DFT results

With r2SCAN, we obtain for an O atom (bonded to 3 Ga; 3.20 Å from the defect) at interstitial H (charge +1; as a hydroxyl; nearest metals Ga at 2.5 Å, Ga at 2.6 Å, Ga at 2.6 Å, Ga at 2.7 Å and Ga at 3.3 Å) in a-Ga-Zn-O (cation ratio Ga:Zn = 5:1) (remark: not checked against measurements; a learned potential made the glass; includes a lasting rearrangement of the glass; without the cell's charged background, about 0.2 eV higher per unit of positive charge; with the core hole its sign may differ) an initial-state O 1s binding-energy shift (relative to its element's mean in the defect-free film) of -0.11 eV and an initial-state O 1s binding-energy shift (relative to the same atom without the defect) of 0.00 eV. Calculations on vacancy-mediated migration of vanadium in purple gold [Fm-3m, cubic] (substitutional on the Al site, paired with V_Al) with optB86b-vdW on r²SCAN geometries (remark: the same calculation in r2SCAN missed its lab check) yield an activation energy of diffusion at a fixed vacancy concentration of 0.86 eV. With DD-RSH-CAM, we obtain for Bi replacing S (Bi(S)) in zinc blende ZnS (remark: this method missed its lab check) a highest stable charge of 3 e and a lowest stable charge of -1 e. With r²SCAN on r²SCAN+rVV10 geometries, we obtain for a C atom (bonded to 3 H and Si; C-Si 1.83 Å; one of 2 alike) of intact adsorbed SiMe3Cl on bare (10-10)-oriented β-Si3N4 surface (surface coverage 0.76 nm⁻²) (remark: at best metastable, as a reacted form is lower) a Bader charge of C (ground state) of -0.85 e, a Bader charge of C (with the core hole, counting its charge) of -1.48 e, an adsorbate's gain of Bader electrons with the core hole (which overstates the charge transfer) of 0.09 and a range of the initial-state C 1s shifts over the like atoms (highest less lowest) of 0.07 eV. With PBEsol, we obtain for diffusion of Al along the Σ9 (221)[1-10] symmetric tilt grain boundary of fcc Ir (remark: the same calculation in r2SCAN missed its lab check) a segregation energy from its most stable site in bulk Ir (negative if bound) of -0.13 eV. With harmonic transition-state theory on optB88-vdW//rev-vdW-DF2, we obtain for the reaction Mo((CH3)3CN)2(N(CH3)2)2* → Mo((CH3)3CN)2(N(CH3)2)* + N(CH3)2* on Mo(321) precovered with 5.4 CH3 per nm² (1.67 nm² cell) (remark: the same calculation in rev-vdW-DF2 missed its lab check on clean surfaces' barriers; the layer rearranges into a higher form than its reference, and a lower one may exist; an adsorbed state may be short-lived; the barrier may be far too high, as the path may not begin at the reactant's lowest pose; the saddle has no imaginary mode on a rigid slab; the search may have missed a lower arrangement of the layer; may be too fast, as any rise to the separated fragments isn't counted) a log10 of the forward rate constant in s⁻¹ (200 °C) of 4.1, a log10 of the forward rate constant in s⁻¹ (300 °C) of 5.6 and a log10 of the forward rate constant in s⁻¹ (400 °C) of 6.7. Calculations on an O atom (bonded to 3 Ga and 1 Zn; 3.50 Å from the defect) at interstitial H (charge +1; as a hydroxyl; nearest metals Zn at 2.5 Å, Ga at 2.5 Å, Ga at 2.6 Å, Zn at 2.6 Å and Ga at 2.7 Å) in amorphous In-Ga-Zn-O (In:Ga:Zn = 1:4:1) with r2SCAN (remark: not checked against measurements; a learned potential made the glass; without the cell's charged background, about 0.2 eV higher per unit of positive charge; with the core hole its sign may differ) yield an initial-state O 1s binding-energy shift (relative to its element's mean in the defect-free film) of 0.25 eV and an initial-state O 1s binding-energy shift (relative to the same atom without the defect) of 0.10 eV. With r²SCAN + one-dimensional multiphonon theory with HSE06 coupling, we obtain for the O vacancy neighboring C replacing O (V(O)–C(O)) in monoclinic gallium(III) oxide (3-fold Ga-coordinated O site (mean distance 1.91 Å) and 4-fold Ga-coordinated O site (mean distance 2.01 Å), total magnetic moment 0 μB for q = +2 and 1 μB for q = +1, metastable configuration for q = +2) (remark: one charge is never the lowest (negative U); other routes probably dominate; depends on where the coupling is taken; such values missed their lab check badly, and real capture can be far faster) a direct multiphonon capture cross-section at 300 K (electron capture at charge +2) of 5.5e-21 cm².